Simulation summary

- A-La₂O₃, Hf_La-V_O associate, charge 0, spin 1/2, on the O site with 4 La at a mean 2.39 Å, about Cs symmetry, nucleus: La with 7 O at 2.37 to 2.78 Å, 3.86 Å from the atom with the most spin: HSE (remark: hardly checked against measurements for such a metal; this charge is never the stable one; the orbital term is left out, and may be large; the isotropic part lacks core polarization) smallest-magnitude principal value of the ¹³⁹La hyperfine tensor -5.02 MHz, intermediate-magnitude principal value of the ¹³⁹La hyperfine tensor -11.0 MHz, largest-magnitude principal value of the ¹³⁹La hyperfine tensor -12.5 MHz